DFT results

F interstitial at the (101)[010] symmetric tilt GB in θ-CuAl2, A = 0.92 nm² per solute by DFT (r2SCAN) (remark: not checked against measurements; a lower structure of the clean boundary exists) → segregation energy from an interstitial site in bulk CuAl2 (negative if bound) (most stable site) -0.66 eV
interstitial F at the coincidence interface of Al-terminated θ-CuAl2(001) with two sheets of graphene, a single solute atom per 1.08 nm², 3:20 in-plane cell ratio, misoriented by 15°, graphene strained 3.5%/-0.4% by RPBE+D4 (remark: not checked against measurements; an idealized interface, with no sites tried inside the graphene) → segregation energy from an interstitial site in bulk CuAl2 (negative if bound) (most stable site) -1.53 eV